ZrZnIn2 in P4/mmm / r2SCAN / lowest optical phonon at the zone centre (negative if imaginary) 107.7 cm⁻¹
Ti2RhPtGa2 in P-6m2, +1.6% biaxial strain in the (0001) plane / r2SCAN / lowest optical phonon at the zone centre (negative if imaginary) 48.70 cm⁻¹
SrYAu2Ga2 in P-3m1 / PBEsol / lowest optical phonon at the zone centre (negative if imaginary) 68.11 cm⁻¹ / resistivity from phonons at 300 K (in the basal plane) 24.81 μΩ cm / resistivity from phonons at 300 K (along c) 32.00 μΩ cm / electron-phonon coupling constant λ 0.365 / electrons' mean free path at 300 K 6.633 nm
HfW2C2 in Immm, on the lattice of TiW2C2 / SevenNet-l3i5 (machine-learned potential) / lowest optical phonon at the zone centre (negative if imaginary) 110.7 cm⁻¹
SrMg2Sn2 in I4/mmm / PBEsol / lowest optical phonon at the zone centre (negative if imaginary) 41.38 cm⁻¹ / resistivity from phonons at 300 K (in the basal plane) 54.57 μΩ cm / resistivity from phonons at 300 K (along c) 60.43 μΩ cm / electron-phonon coupling constant λ 0.568 / electrons' mean free path at 300 K 5.891 nm
L12 ZrRh3, +3.6% biaxial strain in the (111) plane, other dimensions held / PET-MAD-S 1.6 (machine-learned potential) / lowest optical phonon at the zone centre (negative if imaginary) 114.2 cm⁻¹
ordered Sn0.125Si0.875 in Cm, +1.6% biaxial strain in the (001) plane, other dimensions held / PBEsol / lowest optical phonon at the zone centre (negative if imaginary) 70.28 cm⁻¹
Sc2GeSe4 in R-3m / HSE06+D3(BJ) / lowest optical phonon at the zone centre (negative if imaginary) -32.58 cm⁻¹
rock-salt InAs in Fm-3m, -1.5% uniaxial strain along [110] / HISS / lowest optical phonon at the zone centre (negative if imaginary) 100.9 cm⁻¹
KCN in Pmmn / PBEsol / lowest optical phonon at the zone centre (negative if imaginary) 55.40 cm⁻¹ / mean electronic relative permittivity 2.114 / long-wavelength refractive index (mean over directions) 1.454; vs lab value: KCN (cubic, Fm-3m): refractive index 1.41 (at 589 nm)
Sr2RuAlO6 in Fm-3m, +0.5% biaxial strain in the (001) plane / PBEsol (remark: not the ground state) / lowest optical phonon at the zone centre (negative if imaginary) -29.96 cm⁻¹
Cd2Zn3Se3Te2 in R3m / PBEsol / lowest optical phonon at the zone centre (negative if imaginary) 24.82 cm⁻¹
Ti2AgAl3 in Cmmm, -1.5% biaxial strain in the (010) plane / HSE06 / lowest optical phonon at the zone centre (negative if imaginary) 118.1 cm⁻¹
CuGePSe in R3m / HSE06 / lowest optical phonon at the zone centre (negative if imaginary) 63.38 cm⁻¹
CsRbLa2O4 in P-6m2, +3% biaxial strain in the (0001) plane / r2SCAN / lowest optical phonon at the zone centre (negative if imaginary) 33.17 cm⁻¹ / mean electronic relative permittivity 3.695 / long-wavelength refractive index (mean over directions) 1.922 / birefringence (extraordinary less ordinary index) -0.133
La2PdSi3 in Pmm2, +2% biaxial strain in the (001) plane / r2SCAN / lowest optical phonon at the zone centre (negative if imaginary) 82.39 cm⁻¹
NiAuSn in I4/mmm, +1.5% uniaxial strain along [100] / r2SCAN / lowest optical phonon at the zone centre (negative if imaginary) 50.43 cm⁻¹
Sc2O2Se in P-3m1 / r2SCAN / lowest optical phonon at the zone centre (negative if imaginary) 149.8 cm⁻¹
SnSTe in P63mc, +1% uniaxial strain along [1-100] / r2SCAN+D3(BJ) / lowest optical phonon at the zone centre (negative if imaginary) 24.66 cm⁻¹
YBO3 in P21/m / PBEsol / lowest optical phonon at the zone centre (negative if imaginary) -127.5 cm⁻¹
ordered CdS0.25Te0.75 in P3m1 / r2SCAN / lowest optical phonon at the zone centre (negative if imaginary) 23.84 cm⁻¹ / mean lattice thermal conductivity at 300 K 3.389 W/(m K) / lattice thermal conductivity across the c axis at 300 K 3.503 W/(m K) / lattice thermal conductivity along the c axis at 300 K 3.161 W/(m K) / mean lattice thermal conductivity at 300 K with a single isotope of each element 3.427 W/(m K)
V2Cr3 in I4/mmm, -0.5% biaxial strain in the (110) plane / r2SCAN / lowest optical phonon at the zone centre (negative if imaginary) 128.3 cm⁻¹
normal spinel MgAl2O4, -1.2% uniaxial strain along [111] / PBEsol / lowest optical phonon at the zone centre (negative if imaginary) 252.1 cm⁻¹ / mean electronic relative permittivity 3.110 / long-wavelength refractive index (mean over directions) 1.764 / birefringence (extraordinary less ordinary index) -0.007; vs lab value: unstrained MgAl2O4 (Fd-3m): electronic permittivity 3 (square of refractive index), refractive index 1.72 (mean index)
CsNaSeF6 in P312 / r2SCAN / lowest optical phonon at the zone centre (negative if imaginary) 43.33 cm⁻¹ / mean electronic relative permittivity 2.081 / long-wavelength refractive index (mean over directions) 1.443 / birefringence (extraordinary less ordinary index) -0.004
Nb3Te4 in P63/m / PBEsol / lowest optical phonon at the zone centre (negative if imaginary) 56.21 cm⁻¹
Pt4Pd3Si in I4/mmm, +3.38% shear strain between [110] and [001] / PBEsol / lowest optical phonon at the zone centre (negative if imaginary) 72.80 cm⁻¹
RhCu4Al5 in P4/mmm / PBEsol / lowest optical phonon at the zone centre (negative if imaginary) 78.78 cm⁻¹
Sn2STe in R-3m, at 2 GPa / r2SCAN+rVV10 / lowest optical phonon at the zone centre (negative if imaginary) -34.84 cm⁻¹
Hf2Ti2GeSi in P4mm / r2SCAN / lowest optical phonon at the zone centre (negative if imaginary) 103.5 cm⁻¹
KCu3O2 in P2 / PBEsol / lowest optical phonon at the zone centre (negative if imaginary) 39.43 cm⁻¹
Co2IrSi3 in P4/mmm, on the lattice of Ru2IrSi3 / PBEsol / lowest optical phonon at the zone centre (negative if imaginary) 27.72 cm⁻¹
Cs2SrH4 in I4/mmm / PET-MAD-S 1.6+D3(BJ) (machine-learned potential) / lowest optical phonon at the zone centre (negative if imaginary) 46.14 cm⁻¹